First-principles data

| crystal | symmetry | theory | electronic mean free path ℓ at T = 300 K [nm] |
|---|---|---|---|
| As2BaPd2 | P4/mmm, no. 123 | phonons alone in PBEsol, at 300 K | 6.1 |
| H4La3Si | P4/mmm, no. 123 | phonons alone in PBEsol, at 300 K | 6.1 |